Calculated properties

crystal	theory	remark	energy relative to the Pbca structure [meV/atom]
anatase titanium dioxide	rSCAN	doubtful: it includes the strain energy of another functional's geometry	-5.37